Relaxed structures from a DFT study of an α-In2Se3-type monolayer of Ga2S3; at -2% biaxial strain

They can include metastable forms, forms that only their symmetry keeps from distorting, and reference structures, such as a clean host or a free molecule. Many lattices were held, and may come from another functional.

A free-standing sheet (2 Ga and 3 S atoms), relaxed in r2SCAN+rVV10:
5
Lattice="3.0494 -1.7606 0 3.0494 1.7606 0 0 0 20" pbc="T T F"
S 2.311 -1.251 6.975
Ga 1.265 0.514 8.073
S 2.333 0.296 10
Ga 4.66 -0.649 11.927
S 3.662 1.089 13.025

A free-standing sheet (2 Ga and 3 S atoms), relaxed in r2SCAN:
5
Lattice="3.062 -1.7678 0 3.062 1.7678 0 0 0 20" pbc="T T F"
S 2.357 -1.209 6.962
Ga 1.307 0.565 8.051
S 2.316 0.313 10
Ga 4.655 -0.707 11.949
S 3.655 1.038 13.038

A free-standing sheet (2 Ga and 3 S atoms), relaxed in PBEsol:
5
Lattice="3.044 -1.7575 0 3.044 1.7575 0 0 0 20" pbc="T T F"
S 5.01 0.048 7.115
Ga 0.94 0 8.254
S 2.481 0.208 10
Ga 4.935 -0.111 11.746
S 0.84 -0.145 12.885

A free-standing sheet (2 Ga and 3 S atoms), relaxed in LDA:
5
Lattice="3.0169 -1.7418 0 3.0169 1.7418 0 0 0 20" pbc="T T F"
S 4.948 0.026 7.139
Ga 0.917 -0.022 8.275
S 2.469 0.2 10
Ga 4.902 -0.087 11.725
S 0.843 -0.117 12.861
